First-principles data

Formula, Symmetry, System, Method, Remark, Result
amorphous 2:3:1 indium-gallium-zinc oxide, -, "Ga atom (with a share of the trapped electrons; neighbours O at 1.86, 1.87 and 1.93 Å; nearest metal Ga at 2.47 Å; 1.64 Å from the defect) at an O vacancy holding one H (charge -1; as H on metal; the missing O was bonded to 1 In, 2 Ga and 1 Zn; nearest metals Ga at 1.6 Å, Ga at 1.8 Å, Zn at 2.5 Å, In at 2.8 Å and Ga at 3.3 Å)", HSE06 ΔSCF on r2SCAN geometries, "not checked against measurements; a learned potential made the glass; metals trap two of the electrons, and in HSE06 such forms are almost never as stable as charge +1; without the cell's charged background, about 0.2 eV higher per unit of positive charge", gallium 2p core-level binding energy minus its mean value in the film without defects -0.18 eV
a-HfO₂/a-InGaZnO₄ stack, -, Ga atom (bonded to 5 O at 1.85 to 2.20 Å; 3.3 Å from the defect's centre; 4.1 Å into the amorphous InGaZnO4 from the interface) at interstitial H (charge +1; 6.8 Å into the amorphous InGaZnO4 from the interface) in a stack, HSE06 ΔSCF, atoms' shifts narrowly missed their lab check; one small model of the interface, Ga 2p XPS peak shift toward higher binding energy from the average position inside the amorphous InGaZnO₄ before the defect is introduced 0.62 eV
zinc-blende GaP, F-43m, "Te on P's site next to Zn on Ga's site, charge 0, atom: Ga with 3 P at 2.34 Å and 1 Te at 2.61 Å, 2.6 Å from the defect", r2SCAN ΔSCF, "such values missed their lab check, which had only other elements; one k-point can split like atoms by about 0.3 eV", Ga 2p XPS chemical shift relative to the defect-free host 0.21 eV; initial-state Ga 2p binding-energy shift with respect to the pristine crystal 0.24 eV; ΔEB(Ga 2p) due to final-state effects (vs. the pristine host) -0.03 eV
alpha-Al₂O₃, R-3c, "(Ga_Al–Ge_Al) defect complex, charge +1, atom: Ga with 6 O at 1.87 to 2.10 Å, part of the defect", PBEsol ΔSCF on r2SCAN geometries, "such values missed their lab check, which had only other elements", Ga 2p binding energy minus that of gallium substituting for aluminum in charge state 0 0.57 eV
a-Al₂O₃/a-InGaZn₄O₇ stack, -, Ga atom (bonded to 3 O at 1.87 to 1.91 Å and 1 N at 1.90 Å; bonded to the added N; 2.6 Å into the amorphous InGaZn4O7 from the interface) at an O vacancy with added N (charge -1; 0.9 Å into the amorphous InGaZn4O7 from the interface) in a stack, PBEsol ΔSCF on HSE06 geometries, atoms' shifts narrowly missed their lab check; one small model of the interface, "Ga 2p XPS peak shift toward higher binding energy from the average position inside the amorphous InGaZn₄O₇ before the defect is introduced -0.47 eV; Ga 2p ΔBE (initial-state part, ref. mean BE inside a-InGaZn₄O₇ without the defect) -0.36 eV; Ga 2p final-state shift, referenced to the mean peak position in the interior of the pristine amorphous InGaZn₄O₇ -0.11 eV"
amorphous 3:2:1 indium-gallium-zinc oxide, -, "Ga atom (neighbours O at 1.80, 1.81, 1.91 and 2.08 Å; nearest metal Ga at 3.08 Å; 2.22 Å from the defect) at an O vacancy (charge +2; the missing O was bonded to 1 In, 1 Ga and 1 Zn; nearest metals Ga at 2.2 Å, In at 2.5 Å, Zn at 2.6 Å, In at 3.1 Å and Ga at 3.5 Å)", LAK ΔSCF on r2SCAN geometries, "not checked against measurements; a learned potential made the glass; without the cell's charged background, about 0.2 eV higher per unit of positive charge", gallium 2p core-level binding energy minus its mean value in the film without defects 0.86 eV
amorphous Ga-Zn oxide (Ga:Zn = 2:1), -, "Ga atom (with a share of the trapped electrons; neighbours O at 1.92, 2.02 and 2.03 Å; nearest metal Zn at 2.49 Å; 3.87 Å from the defect) at an O vacancy holding one H (charge -1; as H on metal; the missing O was bonded to 2 Ga and 1 Zn; nearest metals Ga at 1.7 Å, Zn at 2.0 Å, Ga at 2.5 Å, Zn at 3.0 Å and Ga at 3.1 Å)", r2SCAN ΔSCF, "not checked against measurements; a learned potential made the glass; metals trap two of the electrons; without the cell's charged background, about 0.2 eV higher per unit of positive charge", gallium 2p core-level binding energy minus its mean value in the film without defects -0.67 eV
amorphous 2:1:2 indium-gallium-zinc oxide, -, "Ga atom (neighbours O at 1.85, 1.85 and 1.86 Å; H at 1.61 Å; nearest metal In at 3.03 Å; 1.61 Å from the defect) at an O vacancy holding one H (charge +1; as H on metal; the missing O was bonded to 2 Ga and 1 Zn; nearest metals Ga at 1.7 Å, Zn at 2.1 Å, Ga at 2.8 Å, Zn at 2.9 Å and In at 3.4 Å)", HSE06 ΔSCF on r2SCAN geometries, "not checked against measurements; a learned potential made the glass; includes a lasting rearrangement of the glass; without the cell's charged background, about 0.2 eV higher per unit of positive charge", gallium 2p core-level binding energy minus its mean value in the film without defects 0.51 eV
AsGa, -, "Os_Ga center, charge +1, atom: Ga with 4 As at 2.44 to 2.50 Å, 4.0 Å from the defect", HSE06 ΔSCF on r2SCAN geometries, "such values missed their lab check, which had only other elements; one k-point can split like atoms by about 0.3 eV", Ga 2p XPS chemical shift relative to the defect-free host 0.17 eV
amorphous In-Ga-O with In:Ga = 2:1, -, "Ga atom (with a share of the trapped electrons; neighbours O at 1.87, 1.95 and 1.97 Å; nearest metal In at 2.65 Å; 1.81 Å from the defect) at an O vacancy holding one H (charge -1; as H on metal; the missing O was bonded to 2 In and 1 Ga; nearest metals In at 1.6 Å, Ga at 1.8 Å, In at 2.2 Å, In at 3.5 Å and In at 3.5 Å)", r2SCAN ΔSCF, "not checked against measurements; a learned potential made the glass; it may ionize in a larger cell; metals trap two of the electrons, and in HSE06 such forms are almost never as stable as charge +1; without the cell's charged background, about 0.2 eV higher per unit of positive charge", gallium 2p core-level binding energy minus its mean value in the film without defects -0.39 eV
amorphous InGaZnO4 (cooled at 3 K/ps), -, "Ga atom (with a share of the trapped electrons; neighbours O at 1.89, 1.89 and 1.99 Å; nearest metal Zn at 2.50 Å; 1.43 Å from the defect) at an O vacancy with one H 2.4 Å away (charge -1; as H on metal; the missing O was bonded to 2 Ga and 1 Zn; the metals nearest to the vacant site are Zn at 1.4 Å, Ga at 1.4 Å, Ga at 2.0 Å, Zn at 3.4 Å and Zn at 3.7 Å)", HSE06 ΔSCF on r2SCAN geometries, "not checked against measurements; a learned potential made the glass; it may ionize in a larger cell; metals trap two of the electrons, and in HSE06 such forms are almost never as stable as charge +1; without the cell's charged background, about 0.2 eV higher per unit of positive charge", gallium 2p core-level binding energy minus its mean value in the film without defects -0.89 eV
amorphous Ga-Zn-O with Ga:Zn = 1:2, -, "Ga atom (with a share of the trapped electrons; neighbours O at 1.89, 1.90 and 1.97 Å; nearest metal Zn at 2.47 Å; 3.17 Å from the defect) at interstitial H (charge -1; as a hydroxyl; nearest metals Zn at 2.5 Å, Ga at 2.5 Å, Zn at 2.6 Å, Zn at 2.7 Å and Zn at 3.0 Å)", r2SCAN ΔSCF, "not checked against measurements; a learned potential made the glass; metals trap two of the electrons, and in HSE06 such forms are almost never as stable as charge +1; includes a lasting rearrangement of the glass; without the cell's charged background, about 0.2 eV higher per unit of positive charge", gallium 2p core-level binding energy minus its mean value in the film without defects -0.71 eV
amorphous In-Ga-O with In:Ga = 1:2, -, "Ga atom (neighbours O at 1.95, 1.97, 1.98 and 2.12 Å; H at 1.59 Å; nearest metal Ga at 3.02 Å; 1.59 Å from the defect) at an O vacancy holding two H (charge 0; as two H on metals; the missing O was bonded to 3 Ga; nearest metals Ga at 1.9 Å, Ga at 2.3 Å, Ga at 2.4 Å, Ga at 2.9 Å and Ga at 3.0 Å)", LAK ΔSCF on r2SCAN geometries, not checked against measurements; a learned potential made the glass, gallium 2p core-level binding energy minus its mean value in the film without defects -0.08 eV
a-Al₂O₃/a-In₃GaZn₂O₈ stack, -, Ga atom (bonded to 4 O at 1.86 to 1.89 Å; 2.9 Å from the defect's centre; 1.2 Å into the amorphous In3GaZn2O8 from the interface) at an O vacancy (charge +2; 1.1 Å into the amorphous In3GaZn2O8 from the interface) in a stack, HSE06 ΔSCF, atoms' shifts narrowly missed their lab check; one small model of the interface; includes a wider rearrangement of the stack, Ga 2p chemical shift relative to the same atom in the absence of the defect 0.69 eV
a-SiO₂/a-InGaZnO₄ stack, -, Ga atom (bonded to 4 O at 1.83 to 1.90 Å; 2.4 Å from the defect's centre; 6.0 Å into the amorphous InGaZnO4 from the other interface) at an O vacancy with added H (charge +3; 6.3 Å into the amorphous InGaZnO4 from the interface) in a stack, HSE06 ΔSCF, atoms' shifts narrowly missed their lab check; one small model of the interface; includes a wider rearrangement of the stack; an unsure alignment; atoms move off their sites; the passivant doesn't stay bonded at the defect, Ga 2p chemical shift relative to the same atom in the absence of the defect 0.98 eV
amorphous 2:1:3 indium-gallium-zinc oxide, -, "Ga atom (with a share of the trapped electrons; neighbours O at 1.83, 1.94 and 1.98 Å; nearest metal In at 2.70 Å; 3.02 Å from the defect) at an O vacancy holding one H (charge -1; as H on metal; the missing O was bonded to 2 In, 1 Ga and 1 Zn; nearest metals In at 2.0 Å, In at 2.2 Å, Zn at 2.5 Å, Ga at 3.0 Å and Zn at 3.1 Å)", r2SCAN ΔSCF, "not checked against measurements; a learned potential made the glass; metals trap two of the electrons, and in HSE06 such forms are almost never as stable as charge +1; without the cell's charged background, about 0.2 eV higher per unit of positive charge", gallium 2p core-level binding energy minus its mean value in the film without defects -0.39 eV
monoclinic O₂Zr, -, "(Ga_Zr–Y_Zr) defect complex, charge -2, atom: Ga with 6 O at 1.91 to 2.18 Å, part of the defect", PBEsol ΔSCF on r2SCAN geometries, "such values missed their lab check, which had only other elements", Ga 2p binding energy minus that of gallium substituting for zirconium in charge state -1 -0.25 eV
pseudomorphic Al₀.₂₅Ga₀.₇₅N layer on a GaN(0001) substrate, -, Ga atom (bonded to 1 H at 1.82 Å and 4 N at 1.97 to 2.03 Å; bonded to the added H; 1.6 Å into the GaN from the interface at the N face (000-1) of GaN) at interstitial H (charge -1; 2.3 Å into the GaN from the interface at the N face (000-1) of GaN) in a stack, HSE06 ΔSCF, atoms' shifts narrowly missed their lab check; one small model of the interface; the alloy is an ordered stand-in, Ga 2p chemical shift relative to the same atom in the absence of the defect -0.71 eV
wurtzite AlN, P63mc, "Ga on Al's site next to S on N's site, charge +1, atom: Ga with 3 N at 1.90 to 1.91 Å and 1 S at 2.23 Å, part of the defect", HSE06 ΔSCF on r2SCAN geometries, "such values missed their lab check, which had only other elements", Ga 2p binding energy minus that of gallium substituting for aluminum in charge state 0 0.77 eV
amorphous 1:3:2 indium-gallium-zinc oxide, -, "Ga atom (neighbours O at 1.83, 1.83, 1.85 and 1.95 Å; nearest metal Ga at 2.95 Å; 2.27 Å from the defect) at interstitial H (charge +1; as a hydroxyl; nearest metals Ga at 2.3 Å, Zn at 2.4 Å, Zn at 2.5 Å, Zn at 2.7 Å and Ga at 2.9 Å)", HSE06 ΔSCF on r2SCAN geometries, "not checked against measurements; a learned potential made the glass; includes a lasting rearrangement of the glass; without the cell's charged background, about 0.2 eV higher per unit of positive charge", gallium 2p core-level binding energy minus its mean value in the film without defects 0.65 eV
alpha-quartz O₂Si, P3₂21, "(Ga_Si–Cuᵢ) defect complex, charge 0, atom: Ga with 4 O at 1.77 to 1.87 Å, part of the defect", r2SCAN ΔSCF, "such values missed their lab check, which had only other elements", Ga 2p binding energy minus that of gallium substituting for silicon in charge state -1 1.42 eV; initial-state Ga 2p binding-energy shift with respect to the Ga_Si defect with charge -1 1.47 eV; final-state contribution to the Ga 2p core-level shift relative to Ga on the Si site in charge state -1 -0.05 eV
Ga₂O₃ in the amorphous phase, -, "Ga atom (neighbours O at 1.83, 1.94, 2.03 and 2.06 Å; H at 1.62 Å; nearest metal Ga at 3.06 Å; 1.62 Å from the defect) at an O vacancy holding two H (charge 0; as two H on metals; the missing O was bonded to 3 Ga; nearest metals Ga at 1.6 Å, Ga at 2.0 Å, Ga at 2.1 Å, Ga at 3.0 Å and Ga at 3.6 Å)", LAK ΔSCF on r2SCAN geometries, not checked against measurements; a learned potential made the glass, gallium 2p core-level binding energy minus its mean value in the film without defects -0.21 eV
amorphous 1:4:1 indium-gallium-zinc oxide, -, "Ga atom (neighbours O at 1.81, 1.85, 1.86 and 1.89 Å; nearest metal In at 2.94 Å; 2.14 Å from the defect) at an O vacancy (charge +2; the missing O was bonded to 2 Ga and 1 Zn; nearest metals Ga at 2.1 Å, Ga at 2.4 Å, Ga at 2.8 Å, Ga at 3.0 Å and Zn at 3.2 Å)", HSE06 ΔSCF on r2SCAN geometries, "not checked against measurements; a learned potential made the glass; without the cell's charged background, about 0.2 eV higher per unit of positive charge", gallium 2p core-level binding energy minus its mean value in the film without defects 0.36 eV
amorphous In-Ga-Zn oxide (In:Ga:Zn = 1:2:1), -, "Ga atom (neighbours O at 1.90, 1.91, 1.94 and 2.12 Å; H at 1.58 Å; nearest metal Zn at 2.90 Å; 1.58 Å from the defect) at an O vacancy with one H 3.5 Å away (charge -1; as H on metal; the missing O was bonded to 1 In and 2 Ga; the metals nearest to the vacant site are In at 1.5 Å, Ga at 1.7 Å, In at 2.6 Å, Ga at 2.9 Å and Ga at 3.2 Å)", LAK ΔSCF on r2SCAN geometries, "not checked against measurements; a learned potential made the glass; metals trap two of the electrons, and in HSE06 such forms are almost never as stable as charge +1; without the cell's charged background, about 0.2 eV higher per unit of positive charge", gallium 2p core-level binding energy minus its mean value in the film without defects -0.76 eV